Crystal; Symmetry; System; Method; Remark; Result
Ga2AlN3; I-4m2; -; G0W0+BSE; -; n_BSE(589 nm) 2.278
NiPd4; I4/mmm; [110] axis strained uniaxially by -2%; GGA-PBEsol; -; average volume per atom 13.7 Å^3/atom
SnCsCl3; I4/mcm; -; GGA-PBEsol; -; harmonic average of the effective mass of holes over crystal directions 0.101 m₀
Cd2MgSeTe2; Cm; -; GW (G₀W₀@r²SCAN); -; calculated E_gap 2.20 eV
Al4GeSnO10; Amm2; -; GGA-PBEsol; without LO-TO splitting; top zone-centre optical mode 871 1/cm
B5N3PAs; Imm2; +1.5% equibiaxial strain in (100); r²SCAN; -; "maximum first-shell As–neighbour separation r_max 1.980 Å; strain component in the direction normal to (100) -0.473 %"
Rb5H4Cl; Immm; -; BLYP; -; calculated minimum direct band gap 3.359 eV
monoclinic BaCO3; P2_1/m; -; mTASK; -; calculated minimum direct band gap 7.114 eV
Rh2IrSb; I4/mmm; -; DFT-LDA; -; calculated E_gap 0.00 eV
Ca2CuAuO4; P4/mmm; -; MACE-MPA-0 (machine-learned potential); without LO-TO splitting; top zone-centre optical mode 742 1/cm
Zn2SnCdTe4; I-4; -; GGA-PBEsol; -; "minimum optical phonon frequency ω_min at the Γ point (imaginary modes negative) 25.13 1/cm; ε_∞ (isotropic average) 10.74; orientationally averaged refractive index in the long-wavelength limit 3.277"
GaTlLa4Mg2N2; I4/mmm; -; optPBE-vdW; doubtful: the cell and its end members may not have kept one structure; mixing energy relative to MgLa2TlN and MgLa2GaN in the P4/mmm structure 4.343 meV per atom